{"compound": "CHB", "space_group": "P4/nmm", "method": "r²SCAN+rVV10", "magnetic moment [μB/atom]": 0.00}